Within EAM (force field), TaNi2 (Fd-3m, #227) is found to have a highest zone-center phonon frequency of the computed cell of 418.2 cm^-1.
Within DFT (PBEsol), CaB2TiO6 (R-3c) (on the lattice of CaB2HfO6) is found to have a minimum optical phonon frequency ω_min at the Γ point (imaginary modes negative) of 51.21 cm^-1.